| crystal | symmetry | case | functional | remark | result |
|---|---|---|---|---|---|
| La2Rh2Ga | Cmce | - | r2SCAN | - | plasma energy ħω_p 3.2 eV; r.m.s. band velocity at the Fermi level 0.32 ×10⁶ m/s; total density of states at EF (spin up + spin down) 0.83 per eV per atom; electron-phonon coupling strength 1.48; electron–phonon transport coupling constant λtr 1.41; phonon energy ħω where cumulative λtr(ω) reaches λtr/2 6.9 meV |
| HoRh2B2C | I4/mmm | - | r2SCAN | - | r.m.s. band velocity at the Fermi level 0.56 ×10⁶ m/s; ħω_ln 21 meV; λ-weighted rms phonon frequency √⟨ω²⟩ 40 meV; λ⟨ω²⟩ 660 meV²; λ-weighted median phonon energy 21 meV; maximum phonon energy 160 meV |
| La2SiO5 | P21/c | - | r2SCAN | - | La root mean square displacement (1D RMSD) at 0 K 0.033 Å; Si root mean square displacement (1D RMSD) at 0 K 0.041 Å; O root mean square displacement (1D RMSD) at 0 K 0.059 Å |
| Sr2MgSbAs | Cmc21 | - | r2SCAN | - | na 2.843; n (E ∥ b) 2.792; n (E ∥ c) 2.842 |
| Ba4P2O | I4/mmm | - | HSE06 | - | ion-clamped dielectric constant 6.89; index of refraction 2.63; birefringence Δn 0.073; reflectance R (hν < Eg) 0.201; electronic contribution to the polarizability 34.7 Å³ per formula unit |
| Mn3In2Sb3O14 | C2/m | - | HSE06 | - | ion-clamped dielectric constant 4.17; index of refraction 2.04; birefringence Δn 0.071; reflectance R (hν < Eg) 0.117; electronic contribution to the polarizability 31.8 Å³ per formula unit |
| La6MnGe2S14 | P3 | - | r2SCAN and PBEsol+U | signs depend on the cell's orientation | piezoelectric coefficient d11 0.2 pC/N; piezoelectric coefficient d14 -0.7 pC/N; piezoelectric coefficient d15 -5.4 pC/N; piezoelectric coefficient d22 -0.3 pC/N; piezoelectric coefficient d31 -7.3 pC/N; piezoelectric coefficient d33 13.3 pC/N |
| RbAu(SeO4)2 | C2/m | - | r2SCAN | - | static dielectric constant ε0 7 |
| thortveitite-type Mg2P2O7 | - | electrons | r2SCAN + SOC | - | thermopower at room temperature for a doping level of 1e+18 cm⁻³ -397 uV/K; thermopower at room temperature for a doping level of 1e+19 cm⁻³ -207 uV/K; thermopower at room temperature for a doping level of 1e+20 cm⁻³ -65 uV/K |
| SrPdTeO6 | P312 | at 600 K | r2SCAN | - | median group speed of heat-carrying modes in the direction of best heat conduction 2.2 km s⁻¹; median phonon scattering time for heat-carrying modes in the direction of best heat conduction 5.6 ps |
| Ag3SbS4 | Pmn21 | - | r2SCAN | - | maximum polar-mode LO frequency ωLO 364 1/cm |
| wurtzite MgTe | - | Mg 2p core level, reference: magnesium, in space group 194 | r2SCAN | - | EB referred to the valence-band maximum (VBM) 49.61 eV; chemical shift of the core level 0.11 eV; ΔBE (initial-state contribution) -1.00 eV; final-state screening contribution to the chemical shift 1.11 eV |